DFT (r2SCAN) gives Bi₃AlHf₂ (space group P4̄m2) a bare intraband plasma frequency ħω_p of 3.77 eV, a minimum Drude plasma frequency over polarization directions of 2.20 eV, a lowest bulk plasmon energy of 16.43 eV, a solar absorptance of an opaque sample of 48 %, a visible transmittance T_vis at a film thickness of 10 nm of 20 % and a width of the hyperbolic region of 0.00 eV. DFT (r2SCAN) predicts that TmNiB4 (space group Pbam) has a bare intraband plasma frequency ħω_p of 3.31 eV, a minimum Drude plasma frequency over polarization directions of 2.31 eV, a lowest bulk plasmon energy of 20.41 eV, a solar absorptance of an opaque sample of 52 %, a visible transmittance T_vis at a film thickness of 10 nm of 38 % and a width of the hyperbolic region of 0.00 eV. DFT (r2SCAN) gives Sn₂MgSrLi (space group I4̄m2) a bare intraband plasma frequency ħω_p of 3.81 eV, a minimum Drude plasma frequency over polarization directions of 3.20 eV, a lowest bulk plasmon energy of 11.83 eV, a solar absorptance of an opaque sample of 53 %, a visible transmittance T_vis at a film thickness of 10 nm of 27 % and a width of the hyperbolic region of 0.25 eV. r²SCAN+rVV10 predicts that NiBi3 (space group P21/m) has a bare intraband plasma frequency ħω_p of 5.21 eV, a minimum Drude plasma frequency over polarization directions of 3.59 eV, a lowest bulk plasmon energy of 15.04 eV, a plasmonic quality factor −ε_1/ε_2 at 633 nm of 0.24, a solar absorptance of an opaque sample of 34 % and a visible transmittance T_vis at a film thickness of 10 nm of 18 %. DFT (r2SCAN) predicts that ZnPtLa (space group Pnma) has a bare intraband plasma frequency ħω_p of 3.65 eV, a minimum Drude plasma frequency over polarization directions of 2.50 eV, a lowest bulk plasmon energy of 12.86 eV, a plasmonic quality factor −ε_1/ε_2 at 633 nm of 0.19, a solar absorptance of an opaque sample of 41 % and a visible transmittance T_vis at a film thickness of 10 nm of 33 %. DFT (r2SCAN) gives SnPd₁₂Mg₃ (space group P4/mmm) a bare intraband plasma frequency ħω_p of 3.98 eV, a minimum Drude plasma frequency over polarization directions of 3.48 eV, a plasmonic quality factor −ε_1/ε_2 at 633 nm of 0.29, a solar absorptance of an opaque sample of 34 %, a visible transmittance T_vis at a film thickness of 10 nm of 22 % and a width of the hyperbolic region of 0.00 eV. DFT (r2SCAN) gives Al₄NiMg (space group Cmcm) a bare intraband plasma frequency ħω_p of 6.05 eV, a minimum Drude plasma frequency over polarization directions of 4.42 eV, a lowest bulk plasmon energy of 15.57 eV, a plasmonic quality factor −ε_1/ε_2 at 633 nm of 0.43, a solar absorptance of an opaque sample of 27 % and a visible transmittance T_vis at a film thickness of 10 nm of 14 %. r²SCAN+rVV10 gives Ti₈BaS₁₆ (space group P3̄m1) a bare intraband plasma frequency ħω_p of 2.05 eV, a minimum Drude plasma frequency over polarization directions of 0.17 eV, a lowest bulk plasmon energy of 0.65 eV, a width of the transparent region above the plasmon frequency of 0.11 eV, a solar absorptance of an opaque sample of 67 % and a visible transmittance T_vis at a film thickness of 10 nm of 44 %. DFT (r2SCAN) gives SnNbSb (space group Fmmm) a bare intraband plasma frequency ħω_p of 2.95 eV, a minimum Drude plasma frequency over polarization directions of 2.71 eV, a lowest bulk plasmon energy of 16.73 eV, a solar absorptance of an opaque sample of 48 %, a visible transmittance T_vis at a film thickness of 10 nm of 18 % and a width of the hyperbolic region of 0.00 eV. DFT (r2SCAN) gives CoMn₃Ti₂ (space group R3̄m) a bare intraband plasma frequency ħω_p of 3.37 eV, a minimum Drude plasma frequency over polarization directions of 3.27 eV, a lowest bulk plasmon energy of 9.39 eV, a plasmonic quality factor −ε_1/ε_2 at 633 nm of 0.08, a solar absorptance of an opaque sample of 41 % and a visible transmittance T_vis at a film thickness of 10 nm of 20 %. DFT (r2SCAN) predicts that GaPd₁₄Mg (space group P4/mmm) has a bare intraband plasma frequency ħω_p of 4.66 eV, a minimum Drude plasma frequency over polarization directions of 4.21 eV, a plasmonic quality factor −ε_1/ε_2 at 633 nm of 0.69, a solar absorptance of an opaque sample of 29 %, a visible transmittance T_vis at a film thickness of 10 nm of 24 % and a width of the hyperbolic region of 0.00 eV. DFT (r2SCAN) gives ZnPtMg (space group P6̄m2) a bare intraband plasma frequency ħω_p of 7.31 eV, a minimum Drude plasma frequency over polarization directions of 5.10 eV, a lowest bulk plasmon energy of 13.92 eV, a plasmonic quality factor −ε_1/ε_2 at 633 nm of 0.22, a solar absorptance of an opaque sample of 32 % and a visible transmittance T_vis at a film thickness of 10 nm of 22 %. DFT (r2SCAN) predicts that Ga₂Sr₂Ge (space group C2/m) has a bare intraband plasma frequency ħω_p of 2.67 eV, a minimum Drude plasma frequency over polarization directions of 1.18 eV, a lowest bulk plasmon energy of 12.19 eV, a solar absorptance of an opaque sample of 52 %, a visible transmittance T_vis at a film thickness of 10 nm of 28 % and a width of the hyperbolic region of 0.24 eV. DFT (r2SCAN) gives Sc7Au2Te2 (space group Imm2) a bare intraband plasma frequency ħω_p of 2.32 eV, a minimum Drude plasma frequency over polarization directions of 0.64 eV, a lowest bulk plasmon energy of 14.19 eV, a plasmonic quality factor −ε_1/ε_2 at 633 nm of 0.00, a solar absorptance of an opaque sample of 51 % and a visible transmittance T_vis at a film thickness of 10 nm of 39 %. DFT (r2SCAN) predicts that NiW₂B₂ (space group Immm) has a bare intraband plasma frequency ħω_p of 3.51 eV, a minimum Drude plasma frequency over polarization directions of 3.41 eV, a solar absorptance of an opaque sample of 43 %, a visible transmittance T_vis at a film thickness of 10 nm of 19 %, a width of the hyperbolic region of 0.00 eV and an average interband ε₂ between 800 and 2500 nm of 42. DFT (r2SCAN) predicts that Al₂Cu₄ZrSc (space group P4/mmm) has a bare intraband plasma frequency ħω_p of 4.68 eV, a lowest bulk plasmon energy of 14.83 eV, a plasmonic quality factor −ε_1/ε_2 at 633 nm of 0.01, a solar absorptance of an opaque sample of 48 %, a visible transmittance T_vis at a film thickness of 10 nm of 36 % and a width of the hyperbolic region of 0.00 eV. DFT (r2SCAN) gives Y₂NS (space group R3m) a bare intraband plasma frequency ħω_p of 2.61 eV, a minimum Drude plasma frequency over polarization directions of 1.83 eV, a lowest bulk plasmon energy of 0.86 eV, a threshold photon energy ħω_ib for interband absorption of 1.15 eV, a width of the transparent region above the plasmon frequency of 0.29 eV and a solar absorptance of an opaque sample of 69 %. DFT (r2SCAN) gives Zn₂NbTi (space group P4/mmm) a bare intraband plasma frequency ħω_p of 4.26 eV, a lowest bulk plasmon energy of 15.57 eV, a solar absorptance of an opaque sample of 42 %, a visible transmittance T_vis at a film thickness of 10 nm of 24 % and an average interband ε₂ between 800 and 2500 nm of 34. DFT (r2SCAN) predicts that Pt12ZnSb3 (space group P4/mmm) has a bare intraband plasma frequency ħω_p of 2.53 eV, a minimum Drude plasma frequency over polarization directions of 1.97 eV, a lowest bulk plasmon energy of 22.63 eV, a solar absorptance of an opaque sample of 44 %, a visible transmittance T_vis at a film thickness of 10 nm of 10 % and a width of the hyperbolic region of 0.00 eV. DFT (r2SCAN) gives La2Zn3In3 (space group Pmmm) a bare intraband plasma frequency ħω_p of 4.10 eV, a minimum Drude plasma frequency over polarization directions of 3.33 eV, a lowest bulk plasmon energy of 12.01 eV, a plasmonic quality factor −ε_1/ε_2 at 633 nm of 0.89, a solar absorptance of an opaque sample of 30 % and a visible transmittance T_vis at a film thickness of 10 nm of 24 %. DFT (r2SCAN) predicts that V6SnP (space group Pm-3) has a bare intraband plasma frequency ħω_p of 3.17 eV, a lowest bulk plasmon energy of 20.16 eV, a plasmonic quality factor −ε_1/ε_2 at 633 nm of 0.08, a solar absorptance of an opaque sample of 38 %, a visible transmittance T_vis at a film thickness of 10 nm of 17 % and an average interband ε₂ between 800 and 2500 nm of 49. DFT (r2SCAN) predicts that TiHf₃N (space group C2/m) has a bare intraband plasma frequency ħω_p of 2.83 eV, a minimum Drude plasma frequency over polarization directions of 2.68 eV, a lowest bulk plasmon energy of 15.96 eV, a solar absorptance of an opaque sample of 47 %, a visible transmittance T_vis at a film thickness of 10 nm of 23 % and a width of the hyperbolic region of 0.00 eV. DFT (r2SCAN) predicts that Mg5Ag4Zn2 (space group P-1) has a bare intraband plasma frequency ħω_p of 7.12 eV, a minimum Drude plasma frequency over polarization directions of 6.47 eV, a lowest bulk plasmon energy of 9.89 eV, a plasmonic quality factor −ε_1/ε_2 at 633 nm of 0.43, a solar absorptance of an opaque sample of 24 % and a visible transmittance T_vis at a film thickness of 10 nm of 15 %. DFT (r2SCAN) predicts that NbTi₂As₂ (space group P4/mbm) has a bare intraband plasma frequency ħω_p of 3.61 eV, a minimum Drude plasma frequency over polarization directions of 2.82 eV, a lowest bulk plasmon energy of 20.06 eV, a solar absorptance of an opaque sample of 43 %, a visible transmittance T_vis at a film thickness of 10 nm of 27 % and a width of the hyperbolic region of 0.00 eV.